When Pd4 Rh1 Y1 (#65) is calculated with r2SCAN, the shear modulus is 62.7 GPa, the Young's modulus is 166 GPa, the Poisson ratio is 0.33, the density is 9.80 g/cm³, the hydrostatic bulk modulus is 160 GPa and the universal anisotropy index is 0.24. When Co1 Nb1 O4 (#12) is calculated with r2SCAN+U, the shear modulus is 81.8 GPa, the Young's modulus is 215 GPa, the Poisson ratio is 0.31, the density is 5.08 g/cm³, the hydrostatic bulk modulus is 192 GPa and the universal anisotropy index is 1.0. When Cu1 In4 Pd2 (#166) is calculated with r2SCAN, the shear modulus is 14.2 GPa, the Young's modulus is 40.4 GPa, the Poisson ratio is 0.42, the density is 8.44 g/cm³, the hydrostatic bulk modulus is 84.2 GPa and the universal anisotropy index is 3.5. When Sr2ZnBiAs (Cmc21) is calculated with r2SCAN+rVV10, the shear modulus is 26.6 GPa, the Young's modulus is 64.8 GPa, the Poisson ratio is 0.22, the density is 5.71 g/cm³, the hydrostatic bulk modulus is 36.9 GPa and the universal anisotropy index is 0.23.